Calculations on the V_Ta–O complex in TaC (space group Fm-3m, No. 225) (O coordinated to 5 Ta, host C in off-lattice positions) with DFT (r2SCAN) (remark: not checked against measurements) yield a binding energy Eb between the vacancy and the O interstitial (zero-point vibrations omitted, positive if binding is favourable) of 2.81 eV and an interstitial O–vacancy binding energy including zero-point energy (positive = attractive) of 2.86 eV. Calculations on the V_Si–O complex in Ni3Si (space group Pm-3m, No. 221) (O coordinated by 4 Ni) with DFT (r2SCAN) (remark: not checked against measurements) yield a binding energy Eb between the vacancy and the O interstitial (zero-point vibrations omitted, positive if binding is favourable) of 1.43 eV and an interstitial O–vacancy binding energy including zero-point energy (positive = attractive) of 1.48 eV. With r²SCAN+rVV10 on rescaled r²SCAN geometries, we obtain for the V_Mo–O complex in Mo3Si (space group Pm-3n, No. 223) (O adjacent to 1 Si and 2 Mo) (remark: not checked against measurements) a binding energy Eb between the vacancy and the O interstitial (zero-point vibrations omitted, positive if binding is favourable) of 2.18 eV and a vacancy trap binding energy for the oxygen interstitial (attraction positive, r2SCAN ZPVE included) of 2.21 eV.